DFT results

r²SCAN predicts that BaLa4Al3Si7 (space group P-6m2) has a volume of 23.4 Å³/atom. r²SCAN predicts that Mn15FeV4N20 (space group P4/m) has a largest atomic moment of 3.47 μB, a magnetisation of 0.26 T, a size of the spin polarisation at Fermi level of 46 % and a lead of parallel spins over the best other order of -110 meV per magnetic atom. r²SCAN+rVV10 predicts that Cu2NiSn3S8 (space group R-3m) has a net moment of 0.00 μB/atom. r²SCAN gives the H interstitial in Ni2Pd4Pt3 (space group I4/mmm) a binding energy of one added H atom of 0.08 eV, a volume that one added H atom takes up of 3.6 Å³, a change of the cell's net moment with one H atom added of -1.2 μB and a net moment lost on adding one H atom of 1.20 μB. r²SCAN gives AlTiSbO6 (space group P4_2nm) a bulk modulus of 227 GPa. r²SCAN predicts that Sc7TiAs8 (space group Fm-3m) has a volume of 20.0 Å³/atom. r²SCAN gives Cu2AlS3 (space group Cc) a volume of 18.1 Å³/atom. a learned potential, on slabs that it relaxed and DFT didn't predicts that W7Fe12Ga6 (space group R-3m) has a mean surface energy of the equilibrium shape, from slabs that a learned potential relaxed and DFT didn't of 2.18 J/m², a share of the equilibrium shape on its main form of face, from slabs that a learned potential relaxed and DFT didn't of 56 %, a flatness of the equilibrium shape, from slabs that a learned potential relaxed and DFT didn't of 1, an elongation of the equilibrium shape, from slabs that a learned potential relaxed and DFT didn't of 1.25 and a sphericity of the equilibrium shape, from slabs that a learned potential relaxed and DFT didn't of 0.93. r²SCAN+rVV10 predicts that LiTiO(AsO4) (space group P2_1/c) has a density of 3.71 g/cm³, an energy above competing phases of 22 meV/atom and a cohesive energy of 5.32 eV/atom. a learned potential, on a structure that the potential relaxed and DFT didn't predicts that Zr30PtAu11C27 (space group P-3) has a volume by a learned potential, on a structure that it relaxed and DFT didn't of 13.99 Å³ per atom, a formation energy by a learned potential, on a structure that it relaxed and DFT didn't of -0.849 eV per atom and an energy above rivals by a learned potential, on a structure that it relaxed and DFT didn't of 64 meV per atom. r²SCAN predicts that the (001) surface plane of SmOsGe (space group I4/mmm) has a work function of 2.83 eV. rev-vdW-DF2 gives Tl2SrS2 (space group R-3m) a computed band gap of 1.51 eV.